Computed values

Ba₃Bi₂TeO₉ (space group P-3c1, no. 165) by r²SCAN => energy of formation -2.1 eV/atom
Sr2NiGa (space group R3m) by r2SCAN+rVV10 => energy of formation -0.3 eV/atom
Ge₃Te₂Se (space group P-3m1, no. 164) by HSE06+D3 => energy of formation -0.1 eV/atom
Rb₂PaF₇ (space group C2/c, no. 15) by r²SCAN => energy of formation -3.8 eV/atom
Ce2MgNi2 (space group P4/mbm) by r²SCAN => energy of formation -0.2 eV/atom
Tl2PbBe2F8 (space group R-3m) by r2SCAN+rVV10 => energy of formation -2.9 eV/atom
HoBiS₃ (space group Pnma, no. 62) by r2SCAN+rVV10 => energy of formation -1.4 eV/atom
LiCaSb (space group F-43m, no. 216) by r²SCAN => energy of formation -0.9 eV/atom
Bi₂MnSe₄ (space group C2/m, no. 12) by r2SCAN+rVV10 => energy of formation -0.6 eV/atom
Ag₂₄InSn₇ (space group Imm2, no. 44) by r²SCAN => energy of formation 0.0 eV/atom
Hf₂C (space group R-3m, no. 166), without spin polarization by r²SCAN => energy of formation -0.7 eV/atom
BaIrSi (space group P4/nmm, no. 129) by r2SCAN+rVV10 => energy of formation -0.8 eV/atom
Hf₂NiP (space group P2₁/m, no. 11) by r²SCAN => energy of formation -1.0 eV/atom
Be₃₅MoO₃₆ (space group P3m1, no. 156) by r2SCAN0 => energy of formation -2.9 eV/atom
Rb₃NbSe₄ (space group Pnma, no. 62) by r2SCAN+rVV10 => energy of formation -1.3 eV/atom
ScGaO₃ (space group C2/m, no. 12) by r2SCAN+rVV10 => energy of formation -3.0 eV/atom